First-principles data

We ran r²SCAN+rVV10 on the etch step (*N)2(*NH)SiF + HF(g) → (*N)2SiF2···*NH2 (HF adding across the Si-N back bond (to *NH), with a neighbouring group of the surface as the proton's relay) on β-Si3N4(0001) with OH and NH coverages of 6.0 and 6.0 nm⁻² (periodic slab with a lateral area of 1.50 nm²) (remark: the surface is metastable, as it has a lower form) and found that its change in the cell's outward dipole (with the products adsorbed, from the surface before the step) is 0.31 e Å.

We ran r²SCAN+rVV10 on the etch step (*Si)3Si(CH3) + H2O(g) → (*Si)2Si(CH3)(OH) + *SiH (H2O breaking the Si-Si back bond) on (111) face of silicon with all top-layer atoms singly terminated by CH3 (periodic slab with a lateral area of 1.15 nm²) and found that its change in the cell's outward dipole (at the transition state, from the surface before the step) is 0.11 e Å, its Hirshfeld charge of the reacting O atom (at the transition state) is -0.14 e, its Hirshfeld charge of the reacting H atom (at the transition state) is 0.05 e and its change in the cell's outward dipole (with the products adsorbed, from the surface before the step) is 0.08 e Å.

We ran r²SCAN+rVV10 on the etch step (*O)SiF3 + HF(g) → *OH + SiF4(g) (HF breaking the last Si-O back bond, with a neighbouring group of the surface as the proton's relay; once the site has reacted with 2 HF) on a-SiO2 slab carrying 1.4 free OH per nm² of surface (initial d(Si-F) = 1.56, 1.57, 1.58 Å and d(Si-O) = 1.59 Å at the reacting Si, 1.59 Å bond broken, cell area 1.45 nm²) (remark: one patch of a glass that a learned potential made; one site of one small amorphous model; the surface is metastable, as it has a lower form) and found that its change in the cell's outward dipole (after the step, with any gaseous product gone, from the surface before the step) is 0.57 e Å.

We ran r²SCAN+rVV10 on the etch step (*Ge)2(*GeH)GeF + HCl(g) → (*Ge)(*GeH)GeClF + *GeH (HCl breaking the Ge-Ge back bond) on (100) germanium with a 2×1 dimer reconstruction and every dimer atom singly H-terminated (periodic slab with a lateral area of 1.28 nm²) and found that its change in the cell's outward dipole (at the transition state, from the surface before the step) is -0.21 e Å, its Hirshfeld charge of the reacting Cl atom (at the transition state) is -0.24 e, its Hirshfeld charge of the reacting H atom (at the transition state) is -0.04 e and its change in the cell's outward dipole (with the products adsorbed, from the surface before the step) is -0.14 e Å.

When the etch step (*GeF)(*Si)2SiF + HF(g) → (*Si)2SiF2 + *GeHF (HF breaking the Si-Ge dimer bond) on F-covered Si0.5Ge0.5(100) surface (2×1, 1 F on each dimer atom) (target Si bound before the step to F at 1.60 Å, Ge at 2.47 Å and two Si neighbours at 2.35 and 2.36 Å, 2.47 Å bond severed, in-plane cell area 1.22 nm²) is calculated with r²SCAN+rVV10 (remark: one random arrangement of the alloy), the change in the cell's outward dipole (at the transition state, from the surface before the step) is 0.23 e Å, the Hirshfeld charge of the reacting Ge atom (at the transition state) is 0.12 e, the Hirshfeld charge of the reacting Si atom (at the transition state) is 0.27 e, the Hirshfeld charge of the reacting F atom (at the transition state) is -0.02 e, the Hirshfeld charge of the reacting H atom (at the transition state) is 0.15 e and the change in the cell's outward dipole (with the products adsorbed, from the surface before the step) is 0.22 e Å.